Simulation summary

Compound & Space group & System & Theory & Remark & Result \\
\hline
Ga3B2SbN3As3 & P31m, no. 157 & P = 3 GPa & PBEsol & - & density of states within about 0.4 eV of the Fermi level 0.200 states/eV per atom \\
ordered W0.5Mo0.5N & P-6m2, no. 187 & - & HSE06 & - & volume 10.0 Å³ per atom \\
PdS6Br2 & P-1, no. 2 & - & PBEsol & - & calculated smallest direct gap 0.918 eV \\
MoSnS4 & Pmma, no. 51 & +1.6% biaxial strain parallel to (010), zero out-of-plane strain & rev-vdW-DF2 & - & calculated band gap 0.00 eV \\
PdF2 & P42/mnm, no. 136 & lattice parameters set to NiF2 values & PBEsol & - & lowest optical phonon at the zone centre (negative if imaginary) -190.5 cm⁻¹ \\
LiCaSb2 & I4/mmm, no. 139 & lattice parameters set to CaMgSb2 values & PBEsol & - & calculated band gap 0.00 eV \\
YIn2AlN4 & I4/mmm & - & r2SCAN & - & lattice constant a 4.694 Å; lattice constant c 8.894 Å; density 6.805 g/cm³; mean distance to the nearest neighbour 2.149 Å \\
Cu3Ni2 & P-3m1 & - & PET-OMat-S (machine-learned potential) & - & formation energy 0.27 eV per atom \\
Ba2Mo2CO5 & P4/mmm & - & HSE06 & - & volume 13.2 Å³ per atom \\
NiBaF6 & R-3m, no. 166 & - & PBEsol & doubtful & electron effective mass 2.02 electron masses \\
Cs4Au2AsP & Amm2 & - & HSE06 & - & calculated band gap 1.45 eV \\
BNH2 & P43212, no. 96 & - & HISS & - & electron effective mass 1.63 electron masses \\
Pb3Pd2Hf3 & P-62m, no. 189 & - & HSE03 & - & density of states within about 0.2 eV of the Fermi level 0.504 states/eV per atom \\
Ag3Pt3La2 & Amm2, no. 38 & (001)-plane biaxial strain: +3.6% & r2SCAN & - & lattice constant a 4.758 Å; lattice constant b 6.056 Å; lattice constant c 12.01 Å; density 11.39 g/cm³; mean distance to the nearest neighbour 2.874 Å; shortest distance from Ag to its first shell of neighbours 2.799 Å \\
Sb2RuFeO6 & Cm, no. 8 & -4.5% strain applied along the [100] axis & PBEsol & - & volume 12.7 Å³ per atom \\
Pd6Cu2B & Fm-3m & +2% biaxial strain in the (001) plane & r2SCAN+rVV10 & - & density of states within about 0.2 eV of the Fermi level 0.486 states/eV per atom \\
TiS & P-6m2 & +2.4% biaxial strain in the (11-20) plane & PBEsol & - & density of states within about 0.2 eV of the Fermi level 0.166 states/eV per atom; mean Fermi velocity 2.193 10⁵ m/s; energy relative to the unstrained cell 16.45 meV/atom; mean in-plane stress, positive in tension 7.626 GPa \\
PtPdSi2 & P4mm, no. 99 & - & HSE03 & - & density of states within about 0.2 eV of the Fermi level 0.148 states/eV per atom \\
SnAuPd2 & P4/mmm, no. 123 & - & r2SCAN & - & density 12.97 g/cm³; mean distance to the nearest neighbour 2.812 Å; lattice constant a 4.033 Å; lattice constant c 8.321 Å; mean distance from the Au site to its 12 nearest neighbours 2.925 Å \\
Zn2Cd3Se3Te2 & Cm, no. 8 & -2.25% strain applied along the [100] axis & r2SCAN & - & electron effective mass 0.10 electron masses \\
AlGa4BAs6 & P3m1, no. 156 & (11-20)-plane biaxial strain: -2% & HSE06 & - & lattice constant a 3.867 Å; lattice constant c 18.89 Å; density 5.121 g/cm³; mean distance to the nearest neighbour 2.322 Å; shortest distance from Ga to its first shell of neighbours 2.388 Å; longest distance from Ga to its first shell of neighbours 2.418 Å \\
ScMo2AlIn3 & Cmmm & Cmmm order with 25% unlike pairs & r2SCAN+D3(BJ) & doubtful: it includes the strain energy of another functional's geometry & formation energy -0.10 eV per atom \\
InGa6Sb7 & R3m & - & MACE-MPA-0 (machine-learned potential) & - & volume 30.7 Å³ per atom \\
Rb3CsP2Cl10 & Pmm2, no. 25 & - & PET-MAD-S 1.6 (machine-learned potential) & - & volume 31.0 Å³ per atom \\